We ran HSE06 on r2SCAN geometries on a Zn atom (bonded to 4 O at 1.86 to 2.12 Å) in amorphous phase of In-Ga-Zn-O with 4:2:3 cation stoichiometry (undefected host, quenched structure no. 4) (remark: such values missed their lab check; a learned potential made the glass) and found that its quadrupole coupling C_Q of ⁶⁷Zn is -31.7 MHz.

When a Zn atom (bonded to 4 O; 2.59 Å from the defect) at interstitial H (charge -1; as a hydroxyl; nearest metals Ga at 2.5 Å, Ga at 2.5 Å, Zn at 2.5 Å, Zn at 2.6 Å and Zn at 2.8 Å) in amorphous ternary oxide containing gallium and zinc in a mole ratio of 1 to 1 is calculated with HSE06 on r2SCAN geometries (remark: such values missed their lab check; a learned potential made the glass; metals trap two of the electrons, and in HSE06 such forms are almost never as stable as charge +1), the quadrupole coupling C_Q of ⁶⁷Zn is 24.8 MHz.

We ran r2SCAN meta-GGA on a Zn atom (bonded to 5 O; to 4 O without the defect; 3.71 Å from the defect) at an O vacancy holding one H (charge -1; as H on metal; the missing O was bonded to 1 In and 2 Ga; nearest metals Ga at 1.5 Å, Zn at 1.6 Å, Zn at 2.3 Å, Ga at 2.5 Å and Ga at 3.0 Å) in amorphous InGaZnO4 (remark: such values missed their lab check; a learned potential made the glass; metals trap two of the electrons, and in HSE06 such forms are almost never as stable as charge +1) and found that its quadrupole coupling C_Q of ⁶⁷Zn is 21.0 MHz and its field-gradient asymmetry η is 0.87.

We ran LAK on r2SCAN geometries on a Zn atom (bonded to 4 O; 3.24 Å from the defect) at interstitial H (charge -1; as H on metal; nearest metals Zn at 1.6 Å, Zn at 1.7 Å, Zn at 3.2 Å, Zn at 3.2 Å and Zn at 3.2 Å) in amorphous ternary oxide containing gallium and zinc in a mole ratio of 1 to 5 (remark: such values missed their lab check; a learned potential made the glass; usually not the lowest form at this charge) and found that its quadrupole coupling C_Q of ⁶⁷Zn is -24.8 MHz.

We ran LAK on r2SCAN geometries on a Zn atom (bonded to 4 O; 3.53 Å from the defect) at an O vacancy holding two H (charge 0; as two H on metals; the missing O was bonded to 1 In and 3 Zn; nearest metals Zn at 2.0 Å, Zn at 2.1 Å, In at 2.4 Å, Zn at 2.6 Å and Zn at 2.6 Å) in amorphous ternary oxide containing indium and zinc in a mole ratio of 1 to 5 (remark: such values missed their lab check; a learned potential made the glass) and found that its quadrupole coupling C_Q of ⁶⁷Zn is 13.6 MHz.

We ran r2SCAN meta-GGA on a Zn atom (bonded to 4 O; 3.89 Å from the defect) at an O vacancy holding two H (charge 0; as two H on metals; the missing O was bonded to 2 In and 1 Zn; nearest metals Zn at 1.9 Å, In at 2.0 Å, In at 2.1 Å, In at 3.1 Å and In at 3.4 Å) in amorphous ternary oxide containing indium and zinc in a mole ratio of 1 to 1 (remark: such values missed their lab check; a learned potential made the glass; includes a lasting rearrangement of the glass) and found that its quadrupole coupling C_Q of ⁶⁷Zn is 23.0 MHz and its field-gradient asymmetry η is 0.37.

We ran LAK on r2SCAN geometries on a Zn atom (neighbours O at 1.94, 1.97, 2.00 and 2.00 Å; nearest metal Ga at 3.05 Å; 2.59 Å from the defect) at interstitial H (charge +1; as a hydroxyl; nearest metals Zn at 2.4 Å, In at 2.4 Å, Zn at 2.6 Å, Ga at 2.7 Å and Zn at 2.9 Å) in amorphous phase of In-Ga-Zn-O with 2:2:1 cation stoichiometry (remark: such values missed their lab check; a learned potential made the glass) and found that its quadrupole coupling C_Q of ⁶⁷Zn is 25.7 MHz and its field-gradient asymmetry η is 0.50.

We ran LAK on r2SCAN geometries on a Zn atom (bonded to 4 O; to 5 O without the defect; 2.18 Å from the defect) at an O vacancy holding two H (charge 0; as two H on metals; the missing O was bonded to 2 In and 1 Zn; nearest metals In at 2.1 Å, In at 2.1 Å, Zn at 2.2 Å, In at 3.2 Å and Zn at 3.2 Å) in amorphous phase of In-Ga-Zn-O with 5:1:3 cation stoichiometry (remark: such values missed their lab check; a learned potential made the glass) and found that its quadrupole coupling C_Q of ⁶⁷Zn is -25.3 MHz.

When a Zn atom (bonded to 4 O; 3.70 Å from the defect) at interstitial H (charge -1; as H on metal; nearest metals Ga at 1.6 Å, Ga at 2.1 Å, Ga at 2.9 Å, Zn at 3.1 Å and Zn at 3.2 Å) in amorphous ternary oxide containing gallium and zinc in a mole ratio of 2 to 1 is calculated with r2SCAN meta-GGA (remark: such values missed their lab check; a learned potential made the glass; usually not the lowest form at this charge; includes a lasting rearrangement of the glass), the quadrupole coupling C_Q of ⁶⁷Zn is -23.9 MHz and the field-gradient asymmetry η is 0.24.

We ran HSE06 on r2SCAN geometries on a Zn atom (bonded to 4 O; 2.50 Å from the defect) at interstitial H (charge -1; as a hydroxyl; nearest metals Ga at 2.4 Å, Zn at 2.5 Å, Zn at 2.5 Å, Zn at 2.7 Å and Ga at 2.7 Å) in amorphous phase of In-Ga-Zn-O with 1:3:2 cation stoichiometry (remark: such values missed their lab check; a learned potential made the glass; metals trap two of the electrons, and in HSE06 such forms are almost never as stable as charge +1; includes a lasting rearrangement of the glass) and found that its quadrupole coupling C_Q of ⁶⁷Zn is -19.1 MHz.

We ran HSE06 on r2SCAN geometries on a Zn atom (bonded to 5 O at 1.90 to 2.29 Å) in amorphous ternary oxide containing gallium and zinc in a mole ratio of 5 to 1 (undefected host, quenched structure no. 2) (remark: such values missed their lab check; a learned potential made the glass) and found that its quadrupole coupling C_Q of ⁶⁷Zn is -25.0 MHz.

We ran r2SCAN meta-GGA on a Zn atom (bonded to 4 O; 2.44 Å from the defect) at interstitial H (charge -1; as a hydroxyl; nearest metals Zn at 2.2 Å, Zn at 2.4 Å, Zn at 2.4 Å, Zn at 2.4 Å and Zn at 2.4 Å) in amorphous In-Zn oxide (In:Zn = 1:3) (remark: such values missed their lab check; a learned potential made the glass; it may ionize in a larger cell; metals trap two of the electrons, and in HSE06 such forms are almost never as stable as charge +1; the sign means little, as η is near 1) and found that its quadrupole coupling C_Q of ⁶⁷Zn is -23.0 MHz and its field-gradient asymmetry η is 0.94.

We ran LAK on r2SCAN geometries on a Zn atom (bonded to 4 O; 3.98 Å from the defect) at an O vacancy (charge 0; the missing O was bonded to 2 Ga and 1 Zn; nearest metals Ga at 1.4 Å, Ga at 1.6 Å, Zn at 1.7 Å, Ga at 3.1 Å and Ga at 3.5 Å) in amorphous phase of In-Ga-Zn-O with 1:1:4 cation stoichiometry (remark: such values missed their lab check; a learned potential made the glass) and found that its quadrupole coupling C_Q of ⁶⁷Zn is 15.2 MHz.

We ran HSE06 on r2SCAN geometries on a Zn atom (bonded to 4 O; 3.52 Å from the defect) at interstitial H (charge -1; as a hydroxyl; nearest metals Zn at 2.4 Å, Ga at 2.4 Å, Zn at 2.6 Å, Ga at 2.9 Å and Zn at 3.2 Å) in amorphous In-Ga-Zn oxide (In:Ga:Zn = 1:3:6) (remark: such values missed their lab check; a learned potential made the glass; it may ionize in a larger cell; metals trap two of the electrons, and in HSE06 such forms are almost never as stable as charge +1) and found that its quadrupole coupling C_Q of ⁶⁷Zn is 12.4 MHz.

We ran r2SCAN meta-GGA on a Zn atom (bonded to 4 O; 3.78 Å from the defect) at an O vacancy holding one H (charge +1; as H on metal; the missing O was bonded to 3 In and 1 Zn; nearest metals Zn at 1.7 Å, In at 2.2 Å, In at 2.5 Å, In at 2.6 Å and In at 3.4 Å) in amorphous phase of In-Ga-Zn-O with 3:1:2 cation stoichiometry (remark: such values missed their lab check; a learned potential made the glass; includes a lasting rearrangement of the glass) and found that its quadrupole coupling C_Q of ⁶⁷Zn is 29.9 MHz and its field-gradient asymmetry η is 0.25.

We ran r2SCAN meta-GGA on a Zn atom (neighbours O at 1.85, 1.96, 1.98 and 2.33 Å; nearest metal In at 2.70 Å; 2.7 Å from the defect) at an O vacancy (charge +2; the missing O was bonded to 3 In and 1 Zn; nearest metals In at 2.4 Å, In at 2.5 Å, Zn at 2.7 Å, In at 2.9 Å and Zn at 3.1 Å) in amorphous phase of In-Ga-Zn-O with 5:1:6 cation stoichiometry (remark: such values missed their lab check; a learned potential made the glass) and found that its quadrupole coupling C_Q of ⁶⁷Zn is 40.2 MHz and its field-gradient asymmetry η is 0.53.

When a Zn atom (neighbours O at 1.92, 1.93, 2.01 and 2.02 Å; nearest metal Zn at 2.83 Å; 2.23 Å from the defect) at interstitial H (charge +1; as a hydroxyl; nearest metals Zn at 2.2 Å, Ga at 2.4 Å, Zn at 2.4 Å, In at 2.6 Å and In at 2.8 Å) in amorphous phase of In-Ga-Zn-O with 2:1:1 cation stoichiometry is calculated with r2SCAN meta-GGA (remark: such values missed their lab check; a learned potential made the glass), the quadrupole coupling C_Q of ⁶⁷Zn is 15.4 MHz and the field-gradient asymmetry η is 0.59.

When a Zn atom (bonded to 4 O; 1.84 Å from the defect) at an O vacancy (charge 0; the missing O was bonded to 2 In and 1 Zn; nearest metals In at 1.7 Å, Zn at 1.8 Å, In at 1.9 Å, In at 3.3 Å and Zn at 3.3 Å) in amorphous phase of In-Ga-Zn-O with 3:1:1 cation stoichiometry is calculated with r2SCAN meta-GGA (remark: such values missed their lab check; a learned potential made the glass; it may ionize in a larger cell; includes a lasting rearrangement of the glass), the quadrupole coupling C_Q of ⁶⁷Zn is 24.1 MHz and the field-gradient asymmetry η is 0.50.

We ran LAK on r2SCAN geometries on a Zn atom (bonded to 4 O; 3.39 Å from the defect) at an O vacancy holding one H (charge +1; as H on metal; the missing O was bonded to 2 In, 1 Ga and 1 Zn; nearest metals In at 2.1 Å, Ga at 2.1 Å, In at 2.2 Å, Zn at 2.4 Å and Zn at 3.4 Å) in amorphous In-Ga-Zn oxide (In:Ga:Zn = 4:1:1) (remark: such values missed their lab check; a learned potential made the glass) and found that its quadrupole coupling C_Q of ⁶⁷Zn is 24.2 MHz.

We ran HSE06 on r2SCAN geometries on a Zn atom (bonded to 4 O; 3.72 Å from the defect) at an O vacancy holding two H (charge 0; as two H on metals; the missing O was bonded to 2 In and 2 Zn; nearest metals In at 2.2 Å, In at 2.2 Å, Zn at 2.6 Å, Zn at 3.1 Å and In at 3.7 Å) in amorphous phase of In-Ga-Zn-O with 2:1:2 cation stoichiometry (remark: such values missed their lab check; a learned potential made the glass) and found that its quadrupole coupling C_Q of ⁶⁷Zn is 34.7 MHz.